Computed values

Formula  Case  Theory  Remark  Result
the gas-phase dissociation SnEt2Cl2 → SnEtCl2 + C2H5  -  ωB97M-V//ωB97X-D3(BJ)  not checked against measurements  BDE at 0 K 2.70 eV
non-crystalline In-Ga oxide of metal composition In:Ga = 3:1  O atom (bonded to 3 In; 3.06 Å from the defect) at an O vacancy (charge +2; the missing O was bonded to 4 In; nearest metals In at 2.0 Å, In at 2.2 Å, In at 2.3 Å, In at 3.0 Å and Ga at 3.2 Å)  DFT (r2SCAN)  not checked against measurements; a learned potential made the glass; without the cell's charged background, about 0.2 eV higher per unit of positive charge; with the core hole its sign may differ  initial-state contribution to the O 1s binding energy shift from the average over O atoms in the defect-free film 0.05 eV; change in the atom's initial-state O 1s binding energy on introducing the defect 0.35 eV
ZrO2:Ca (Pca2₁, 3.12% cation-site substitution, 1.56% of O sites vacant for charge balance)  (001)-oriented film at 0% biaxial strain, single Zr31CaO63 special quasirandom structure  DFT (r2SCAN)  not checked against measurements  a-axis lattice constant 5.288 Å; unit-cell parameter b 5.076 Å; unit-cell dimension along the c axis 5.117 Å
O vacancy in the vicinity of the a-In3GaZn2O8/a-Al2O3 interface  6.7 Å into the amorphous In3GaZn2O8 from interface 2, total charge +2, reaction: H in the O vacancy + H on a nearby anion → the vacancy + H2  hybrid DFT (HSE06)  one path at one site in one model; an end point may not be fully relaxed; not checked against measurements  E_TS − E_IS 0.38 eV
(Sc, Cl) co-doped rutile TiO2 with 1 Sc replacing Ti and 1 Cl replacing O in 8 formula units  minimum-energy configuration among those examined, no residual stress, sp. gr. Cm, rutile parent-cell axes (a ≤ b)  DFT (LDA)  not checked against measurements; undoped rutile TiO2 comes out much too soft; includes local shifts around the defects  average a-axis polar displacement of titanium atoms 0.076 Å; mean Ti polar displacement along the b axis 0.046 Å; mean polar displacement Δ_Ti along c 0.000 Å
surface step CH2C(O)CHCHCHCH* + O* → CH2C(O)CHCCHCH* + OH* on the (111) face of rhodium  -  rev-vdW-DF2  this method missed its lab check  activation energy E_a (reference: reactants adsorbed separately) 1.51 eV
free-standing (01-11) film of 3 cation layers cut from hexagonal (P-3m1) La2O3  orientation given in the axes of a 3.9 × 3.9 × 6.1 Å cell, both faces clean  r2SCAN+rVV10  not checked against measurements  cation interlayer distance d_1,2, counted from the surface and averaged over the two sides of the slab 2.936 Å
the gas-phase ion-pair formation e⁻ + IrCp(CO)(NCMe) → IrCp(NCMe)⁻ + CO⁺ + e⁻  NCMe: acetonitrile  PBE0-D3(BJ)//ωB97X-D3(BJ)  not checked against measurements  thermochemical threshold E_th(0 K) 16.05 eV
bare Mo(110)  C atom (bonded to O and 2 C, and to 2 Mo of the surface) of intact adsorbed acetylacetone (enol), coverage 0.89 per nm²  r2SCAN on r2SCAN+rVV10 geometries  -  Bader effective charge of carbon in the ground state 0.16 e; final-state Bader charge of C, including the core-hole charge -0.69 e; core-hole-induced increase in the adsorbate's Bader electron count (overestimates CT) 0.78
AlCl3 on pristine cubic (bixbyite) In2O3(111)  not dissociated, surface concentration 0.56E14 cm-2  RPBE-D3//r2SCAN+rVV10  not checked against measurements  adsorption energy referenced to half a gas-phase Al2Cl6 molecule -2.17 eV
single gas-phase pair of neutral C and Ta atoms  spin treatment: unrestricted, state: lowest found  scalar-relativistic r2SCAN  -  number of unpaired electrons (n_α − n_β) at r = 0.5 Å 1; number of unpaired electrons (n_α − n_β) at r = 0.6 Å 3; number of unpaired electrons (n_α − n_β) at r = 0.7 Å 3; number of unpaired electrons (n_α − n_β) at r = 0.8 Å 3; number of unpaired electrons (n_α − n_β) at r = 0.9 Å 3; number of unpaired electrons (n_α − n_β) at r = 1 Å 3
gaseous IrCp(thf)  name: (cyclopentadienyl)(tetrahydrofuran)iridium  ωB97M-V//ωB97X-D3(BJ)  a ground state's spin is unsure  energy of the relaxed cation relative to the cation at the neutral geometry -0.31 eV